Computed values

ThFeP2 (space group Cccm) / r2SCAN / max. atomic moment 2.40 μB / magnetization 0.00 T / magnitude of the spin polarisation P at the Fermi energy 0.0 % / E(lowest non-FM order) − E(FM) -84.6 meV per magnetic atom